DFT results

- Zr₃Co₂Cu₃(101̄0) surface (P6̄2m, #189), film thickness 17.0 Å: DFT (LDA) vacuum work function 3.99 eV